[r2SCAN meta-GGA] Ti3Ge (Pm-3m, #221): density of states within about 0.2 eV of the Fermi level = 1.078 states/eV per atom, mean Fermi velocity = 2.577 10⁵ m/s, Drude plasma energy (mean over directions) = 3.478 eV, resistivity times mean free path, ρλ (mean over directions) = 13.54 10⁻¹⁶ Ω m²
[r2SCAN meta-GGA] Y2O2Se (P-3m1, #164): lattice constant a = 3.832 Å, lattice constant c = 6.805 Å, density = 5.540 g/cm³, mean distance to the nearest neighbour = 2.415 Å, shortest distance from Y to its first shell of neighbours = 2.276 Å, longest distance from Y to its first shell of neighbours = 2.284 Å
[mBEEF] Ta2LaGe2 (I4/mmm, #139): volume = 20.1 Å³/atom
[PET-OMat-S (machine-learned potential)] Bi2Cr3 (R-3m, #166): volume = 18.8 Å³/atom
[HSE06+D3(BJ)] Ti2HfSSe5 (P3m1, #156) (remark: doubtful): computed smallest direct gap = 0.662 eV
[PET-MAD-S 1.6 (machine-learned potential)] Hg2CdSTe2 (Cm): lowest optical phonon at the zone centre (negative if imaginary) = 19.58 cm⁻¹, mean lattice thermal conductivity at 300 K = 0.707 W/(m K), mean lattice thermal conductivity at 300 K with a single isotope of each element = 0.708 W/(m K)
[WC] 4H-Ag (P63/mmc), -1.2% uniaxial strain along [11-20]: computed band gap = 0.00 eV; vs lab value: unstrained Ag (phase not stated): band gap 0 eV (a metal, no gap)
[r2SCAN meta-GGA] MoSiGe (P3212), at 6 GPa: volume = 13.8 Å³/atom